crystal & system & functional & remark & thermodynamic threshold energy at 0 K [eV] \\
\hline
formation of the Ir(CO)3⁺/H⁻ ion pair in electron collisions with free IrH(CO)3 molecules & - & B2GP-PLYP-D3(BJ)//ωB97X-D3(BJ) & not checked against measurements & 10.54 \\
gas-phase EI fragmentation ZrOBr + e⁻ → [ZrO]⁺ + Br + 2e⁻ & - & PBE0-D3(BJ)//ωB97X-D3(BJ) & not checked against measurements & 10.96 \\
gas-phase dissociative ionization e⁻ + Mn(MeCp) → Mn⁺ + MeCp + 2 e⁻ & - & CCSD(T)//ωB97X-D3(BJ) & not checked against measurements & 9.87 \\
gas-phase ion-pair formation e⁻ + RhMe2 → RhMe⁺ + CH3⁻ + e⁻ & - & ωB97M-V//ωB97X-D3(BJ) & not checked against measurements & 9.95 \\
the gas-phase dissociative electron attachment e⁻ + YH2 → YH⁻ + H & - & PBE0-D3(BJ)//ωB97X-D3(BJ) & not checked against measurements & 2.22 \\
gas-phase dissociative ionization e⁻ + Si(CH2SiMe3)Cl3 → Si(CH2SiMe3)Cl2⁺ + Cl + 2 e⁻ & - & B2GP-PLYP-D3(BJ)//ωB97X-D3(BJ) & not checked against measurements & 11.39 \\
breakup of a free Hf(NCO) molecule into atomic hafnium and NCO⁻ on electron capture & - & r2SCAN-D4//ωB97X-D3(BJ) & not checked against measurements; an atom's spin-orbit lowering may be too small & 1.87 \\
the gas-phase dissociative electron attachment e⁻ + GaCl2(NEt2) → GaCl2⁻ + NEt2 & - & B2GP-PLYP-D3(BJ)//ωB97X-D3(BJ) & not checked against measurements & 0.21 \\
gas-phase dissociative ionization e⁻ + InMe2(NEt2) → InMe(NEt2) + CH3⁺ + 2 e⁻ & - & r2SCAN-D4//ωB97X-D3(BJ) & not checked against measurements & 12.55 \\
gas-phase electron-impact dissociative ionization e + Ta(NH2)2 → Ta(NH2)⁺ + NH2 + 2e & - & r2SCAN-D4//ωB97X-D3(BJ) & not checked against measurements; a ground state's spin is unsure & 11.07 \\
electron-impact polar dissociation of Ti(SH) gas to SH⁻ + Ti⁺ & - & ωB97M-V//ωB97X-D3(BJ) & not checked against measurements; unsure, as CCSD(T) disagrees & 7.42 \\
the gas-phase dissociative ionization e⁻ + GeH3(SiMe3) → GeH3⁺ + SiMe3 + 2 e⁻ & - & r2SCAN-D4//ωB97X-D3(BJ) & not checked against measurements & 11.21 \\
gas-phase reaction e + GeH(NH2)2 → Ge(NH2)2 + H⁺ + 2e & - & CCSD(T)//ωB97X-D3(BJ) & not checked against measurements & 14.76 \\
gas-phase dissociative ionization e⁻ + Me2S2 → CH3SS + CH3⁺ + 2 e⁻ & parent molecule: dimethyl disulfide & ωB97M-V//ωB97X-D3(BJ) & not checked against measurements & 12.24 \\
gas-phase dissociative ionization e⁻ + GaMe(OH2) → GaMe⁺ + H2O + 2 e⁻ & - & CCSD(T)//ωB97X-D3(BJ) & not checked against measurements & 8.07 \\
gas-phase dissociative ionization e⁻ + Ge(O)Me → GeO⁺ + CH3 + 2 e⁻ & - & PBE0-D3(BJ)//ωB97X-D3(BJ) & not checked against measurements & 11.39 \\